[r2SCAN+rVV10] a free-standing (010) film of 6 cation layers cut from polar orthorhombic (Pca21) Hf0.5Zr0.5O2, polar axis c, Hf and Zr in alternate planes, with 2 × (O added as a peroxide) on each face per 27 Å² cell (remark: not checked against measurements; the k-mesh can miss a band edge): ionization energy of the surface with the higher vacuum level = 7.99 eV, E_vac − E_VBM at the surface with the lower E_vac = 6.83 eV, electron affinity (EA) at the higher-vacuum-level face = 5.03 eV, electron affinity relative to the lower of the film's two vacuum levels = 3.86 eV